Computed values

r2SCAN run on yttrium scandium indium nitride Y2ScInN4 (space group P4mm, tetragonal), (001) in-plane biaxial strain of +2% finished: ε_⊥ (normal to the (001) plane) = -1.330 %
r2SCAN run on GeSi3 (space group P-4m2, tetragonal), (001) in-plane biaxial strain of +1.5% finished: ε_⊥ (normal to the (001) plane) = -1.087 %
r2SCAN run on MgPtPd2 (space group P4/mmm), +2% biaxial strain in the (001) plane finished: ε_⊥ (normal to the (001) plane) = -2.823 %
HSE06 run on potassium cobalt oxide KCoO2 (space group P4/nmm, tetragonal), (001) in-plane biaxial strain of +2% (remark: not the ground state) finished: ε_⊥ (normal to the (001) plane) = -1.588 %